Q: What does r2SCAN+rVV10 give for the band of the O-H stretch of OH bonded to Si (one mode per cell) at the reacting site after the step O-MoOCl3* + H2S → O-MoOCl2(SH)* + HCl (earlier: MoOCl4 binds at O-H and loses Cl as HCl) on α-cristobalite SiO$_{2}$(101) surface with 4.9 single silanol groups per nm² (computational cell 1.6 nm² in area) (remark: not checked against measurements; the product may have lower forms)?
A: The absolute IR intensity A per cell (E-field perpendicular to the surface) is 33 km/mol.